Ta(CH3)(NH)Cl2 adsorbed on the N-terminated (10-11) surface of ε-TaN / rev-vdW-DF2 (remark: some starts fell apart, so it may be short-lived) / nearest surface N distance from adsorbate Ta: 2.26 Å / minimum Ta(ads)-Ta(surf) bond distance: 2.92 Å / nearest surface Ta distance from adsorbate Cl: 2.47 Å / nearest surface Ta distance from adsorbate N: 2.10 Å / r(Ta–C) within the adsorbate: 2.16 Å / largest C-H bond length inside the adsorbate: 1.11 Å